Zn5S4Te [I-4m2] by PET-OMat-S (machine-learned potential) → ΔHf -0.71 eV atom⁻¹